the reactant complex of the gas-phase abstraction Mo(PhMe)2 + OH → Mo(cyclo[C(CH2)CHCHCHCHCH])(PhMe) + H2O, doublet | ωB97M-V//ωB97X-D3(BJ) (remark: not checked against measurements) | ΔH_298 with respect to the isolated reactants -113.0 kJ/mol
intermediate species formed as Mo(NH2)3Cl2 and NH3 undergo gas-phase protonolysis to Mo(NH2)4Cl and HCl, doublet, whose only reacting bonds are the old H-N and the new Mo-N, off the path | PW6B95-D3(BJ)//ωB97X-D3(BJ) (remark: not checked against measurements) | ΔH_298 with respect to the isolated reactants 15.0 kJ/mol
entrance-channel complex of the gas-phase Sn(CH3)4 + O → Sn(CH2)(CH3)3 + OH abstraction, triplet multiplicity | r²SCAN-D4//ωB97X-D3(BJ) (remark: not checked against measurements) | ΔH_298 with respect to the isolated reactants -4.7 kJ/mol
product complex of the vapor-phase ligand redistribution ReCl5 + Zn(C2H5)2 → Re(C2H5)Cl4 + Zn(C2H5)Cl, triplet multiplicity | ωB97M-V//ωB97X-D3(BJ) (remark: not checked against measurements; strong spin-orbit coupling is left out) | ΔH_298 with respect to the isolated reactants -204.4 kJ/mol
the reactant complex of the gas-phase abstraction RhCl(CO)2 + GeH3 → Rh(CO)2 + GeH3Cl, doublet | ωB97M-V//ωB97X-D3(BJ) (remark: not checked against measurements) | ΔH_298 with respect to the isolated reactants -146.2 kJ/mol
encounter complex of Ru(CH2CHCHCH2)(CO)2 and CH3CH2I en route to the oxidative-addition product Ru(CH2CHCHCH2)(C2H5)I(CO)2 in the gas phase, 2S+1 = 1 | PBE0-D3(BJ)//ωB97X-D3(BJ) (remark: not checked against measurements) | ΔH_298 with respect to the isolated reactants -89.2 kJ/mol
encounter complex for gas-phase conversion of In(C2H5)2(CH3) and Zn(C2H5)2 into In(C2H5)3 and Zn(C2H5)(CH3) by ligand exchange, 2S+1 = 1 | PBE0-D3(BJ)//ωB97X-D3(BJ) (remark: not checked against measurements) | ΔH_298 with respect to the isolated reactants -28.5 kJ/mol
reactant complex of the gas-phase protolysis Cu(acac)2 + H2O2 → Cu(acac)(OOH) + Hacac, doublet; Hacac: acetylacetone (enol), acac: acetylacetonate | r²SCAN-D4//ωB97X-D3(BJ) (remark: not checked against measurements) | ΔH_298 with respect to the isolated reactants -41.9 kJ/mol
encounter complex for gas-phase conversion of ScHCl2 and BH3 into ScH2Cl and BH2Cl by ligand exchange, 2S+1 = 1 | ωB97M-V//ωB97X-D3(BJ) (remark: not checked against measurements) | ΔH_298 with respect to the isolated reactants -230.6 kJ/mol
intermediate of the gas-phase reaction Ru(C2H5)Cp(CO)2 + Si(O)(OSiH3)2 → Ru(OSi(OSiH3)2(CH2CH3))Cp(CO)2, singlet, in which the incoming O or N is bound to a CO's carbon; second reactant: a molecular model of a silanone, which is an Si=O; surface modeled: silica | PW6B95-D3(BJ)//ωB97X-D3(BJ) (remark: not checked against measurements) | ΔH_298 with respect to the isolated reactants -119.6 kJ/mol
encounter complex for gas-phase conversion of ZrHCl3 and BH3 into ZrH2Cl2 and BH2Cl by ligand exchange, 2S+1 = 1 | PW6B95-D3(BJ)//ωB97X-D3(BJ) (remark: not checked against measurements) | ΔH_298 with respect to the isolated reactants -221.5 kJ/mol
pre-reaction complex of the gas-phase protolysis MoBr4 + HN(CH3)2 → Mo(N(CH3)2)Br3 + HBr, triplet multiplicity | r²SCAN-D4//ωB97X-D3(BJ) (remark: not checked against measurements) | ΔH_298 with respect to the isolated reactants -102.1 kJ/mol
product complex of the gas-phase ligand exchange Ni(CH2CHCH2)Cp + SiH(CH3)3 → NiHCp + Si(CH2CHCH2)(CH3)3, 2S+1 = 1 | PBE0-D3(BJ)//ωB97X-D3(BJ) (remark: not checked against measurements) | ΔH_298 with respect to the isolated reactants -21.9 kJ/mol
the reactant complex of the gas-phase oxidative addition Rh(C2H4)2(acac) + PH3 → RhH(C2H4)2(acac)(PH2), singlet; acac: acetylacetonate | PBE0-D3(BJ)//ωB97X-D3(BJ) (remark: not checked against measurements) | ΔH_298 with respect to the isolated reactants -49.9 kJ/mol
entrance-channel complex of the gas-phase NbF5 + GeH3 → NbF4 + GeH3F abstraction, 2S+1 = 2 | PBE0-D3(BJ)//ωB97X-D3(BJ) (remark: not checked against measurements) | ΔH_298 with respect to the isolated reactants -17.9 kJ/mol
product complex of the gas-phase reaction Hf(MeCp)2(CH3)2 + Si(NH2)4 → Hf(MeCp)(CH3)2(NH2) + Si(NH2)3(cyclo[C(CH3)CHCHCHCH]), singlet; second reactant: a molecular model of an amino group; surface modeled: silicon nitride | PBE0-D3(BJ)//ωB97X-D3(BJ) (remark: not checked against measurements) | ΔH_298 with respect to the isolated reactants 79.1 kJ/mol
the reactant complex of the gas-phase ligand exchange Hf(CH3)2I2 + Al(CH3)3 → Hf(CH3)3I + Al(CH3)2I, singlet | PBE0-D3(BJ)//ωB97X-D3(BJ) (remark: not checked against measurements) | ΔH_298 with respect to the isolated reactants -76.3 kJ/mol
encounter complex for gas-phase conversion of Hf(C2H5)2F2 and Zn(C2H5)2 into Hf(C2H5)3F and Zn(C2H5)F by ligand exchange, 2S+1 = 1 | r²SCAN-D4//ωB97X-D3(BJ) (remark: not checked against measurements) | ΔH_298 with respect to the isolated reactants -27.5 kJ/mol
product complex of the vapor-phase ligand redistribution MoOCl3 + Zn(C2H5)2 → MoO(C2H5)Cl2 + Zn(C2H5)Cl, 2S+1 = 2 | ωB97M-V//ωB97X-D3(BJ) (remark: not checked against measurements) | ΔH_298 with respect to the isolated reactants -165.2 kJ/mol
pre-reactive complex for the protonolysis reaction Ti(OH)3I + H2O → Ti(OH)4 + HI in the gas phase, 2S+1 = 1 | ωB97M-V//ωB97X-D3(BJ) (remark: not checked against measurements) | ΔH_298 with respect to the isolated reactants -39.7 kJ/mol
pre-reactive complex for the protonolysis reaction Al(CH3)2Cl + CH3CH2OH → Al(CH3CH2O)(CH3)2 + HCl in the gas phase, 2S+1 = 1 | ωB97M-V//ωB97X-D3(BJ) (remark: not checked against measurements) | ΔH_298 with respect to the isolated reactants -100.1 kJ/mol
reactant complex of the gas-phase abstraction Rh(EtCp)(cod) + OH → Rh(cyclo[CH2CH2CHCHCH2CHCHCH])(EtCp) + H2O, doublet; cod: 1,5-cyclooctadiene | PBE0-D3(BJ)//ωB97X-D3(BJ) (remark: not checked against measurements) | ΔH_298 with respect to the isolated reactants -61.5 kJ/mol
product complex of the gas-phase protolysis Rh(acac)(cod) + HN(CH3)2 → Rh(N(CH3)2)(cod) + Hacac, singlet; Hacac: acetylacetone (enol), acac: acetylacetonate, cod: 1,5-cyclooctadiene | ωB97M-V//ωB97X-D3(BJ) (remark: not checked against measurements) | ΔH_298 with respect to the isolated reactants 94.8 kJ/mol
the reactant complex of the gas-phase protolysis AlH(CH3)2 + CH3CH(CH3)OH → Al(CH3CH(CH3)O)(CH3)2 + H2, singlet | PW6B95-D3(BJ)//ωB97X-D3(BJ) (remark: not checked against measurements) | ΔH_298 with respect to the isolated reactants -87.6 kJ/mol
intermediate of the gas-phase ligand exchange Cu(hfac)(cod) + BH3 → CuH(cod) + BH2OC(CF3)(CHC(CF3)(O)), singlet, with both the old and the new bonds; cod: 1,5-cyclooctadiene, hfac: hexafluoroacetylacetonate | ωB97M-V//ωB97X-D3(BJ) (remark: not checked against measurements) | ΔH_298 with respect to the isolated reactants -81.7 kJ/mol
AlF3···SiHCl reactant complex on the gas-phase insertion pathway to Al(SiHClF)F2, 2S+1 = 1 | PBE0-D3(BJ)//ωB97X-D3(BJ) (remark: not checked against measurements) | ΔH_298 with respect to the isolated reactants -133.3 kJ/mol
product complex of the gas-phase protolysis Ni(CH2CHCH2)Cp + CH3CH2OH → Ni(CH3CH2O)Cp + CH3CHCH2, 2S+1 = 1 | r²SCAN-D4//ωB97X-D3(BJ) (remark: not checked against measurements) | ΔH_298 with respect to the isolated reactants -13.0 kJ/mol
reactant complex of the gas-phase protolysis YCp3 + HCOOH → Y(HCOO)Cp2 + CpH, 2S+1 = 1 | PBE0-D3(BJ)//ωB97X-D3(BJ) (remark: not checked against measurements) | ΔH_298 with respect to the isolated reactants -55.4 kJ/mol
product complex of the gas-phase reaction Al(CH3CH(CH3)O)(CH3)2 + SiF(OSiH3)3 → Al(CH3CH(CH3)O)(CH3)F + Si(CH3)(OSiH3)3, singlet; second reactant: a molecular model of a fluoride; surface modeled: silica | PW6B95-D3(BJ)//ωB97X-D3(BJ) (remark: not checked against measurements) | ΔH_298 with respect to the isolated reactants -161.6 kJ/mol
product complex of the vapor-phase ligand redistribution Ti(CH3)F3 + Al(CH3)3 → Ti(CH3)2F2 + Al(CH3)2F, 2S+1 = 1 | PBE0-D3(BJ)//ωB97X-D3(BJ) (remark: not checked against measurements) | ΔH_298 with respect to the isolated reactants -108.3 kJ/mol
reactant complex of the gas-phase reaction Hf(CH3)2Cp2 + Si(OH)(OSiH3)3 → Hf(CH3)2Cp(OH) + Si(OSiH3)3(cyclo[CHCHCHCHCH]), singlet; second reactant: a molecular model of a lone silanol; surface modeled: silica | r²SCAN-D4//ωB97X-D3(BJ) (remark: not checked against measurements) | ΔH_298 with respect to the isolated reactants -29.3 kJ/mol
an intermediate of the gas-phase ligand exchange Ti(CH3)Cl3 + Al(C2H5)3 → Ti(C2H5)Cl3 + Al(C2H5)2(CH3), singlet, with both the old and the new bonds | ωB97M-V//ωB97X-D3(BJ) (remark: not checked against measurements) | ΔH_298 with respect to the isolated reactants -25.6 kJ/mol